DFT results

hexagonal intermetallic Sc3Co2NiSn3 in P-62m was studied in DFT (r2SCAN), where its enthalpy of formation equals -0.51 eV/atom.
cubic intermetallic Ta6Cu8Be15 in Fm-3m was studied in DFT (r2SCAN), where its enthalpy of formation equals -0.23 eV/atom.
rhombohedral SnMo6S8 (tin molybdenum sulfide) in R-3 was studied in DFT (r2SCAN), where its enthalpy of formation equals -0.75 eV/atom.
trigonal KMgNiAtO6 in P312 was studied in r2SCAN+U, where its enthalpy of formation equals -1.32 eV/atom.